Simulation summary

r2SCAN with spin–orbit coupling predicts that conduction electrons in elpasolite-type N₂H₈NaGaF₆ has a maximum PF/τ at 300 K of 3.1 ×10¹⁰ W/(m K² s), a maximum PF/τ at 600 K of 8.6 ×10¹⁰ W/(m K² s) and a maximum PF/τ at 900 K of 16 ×10¹⁰ W/(m K² s). r2SCAN with spin–orbit coupling predicts that conduction electrons in silver hexacyanocobaltate in P3̄1m, trigonal has a maximum PF/τ at 300 K of 19 ×10¹⁰ W/(m K² s), a maximum PF/τ at 600 K of 36 ×10¹⁰ W/(m K² s) and a maximum PF/τ at 900 K of 40 ×10¹⁰ W/(m K² s).